Simulation summary

Mg2SnTl2Te4 (C2/m); r²SCAN; mean distance from the Mg site to its 4 nearest neighbours: 2.815 Å
CdMgGe2P4 (I-4); GGA-PBEsol; bulk modulus: 71 GPa
TlRbCs2Cl4 (I4/mmm), +2% [001] uniaxial strain, lateral dimensions fixed; PBEsol+D3(BJ) (remark: without LO-TO splitting); highest zone-center phonon frequency: 151 cm-1
Ca2Ga3Ge (Cm); PET-OMAD-S (machine-learned potential) (remark: without LO-TO splitting); highest zone-center phonon frequency: 206 cm-1
CsRb2I3 (P-3m1); N12 (remark: without LO-TO splitting); highest zone-center phonon frequency: 83 cm-1
In2BiGaS6 (Cm); r²SCAN+rVV10; mean electron effective mass: 0.59 m_e
Cu2Ag2Zn (I4/mmm); r²SCAN; formation energy: 0.0 eV/atom
Zn5Cd2S5Te2 (R3m); GGA-PBEsol; lowest optical phonon at the zone centre (negative if imaginary): 25.58 cm⁻¹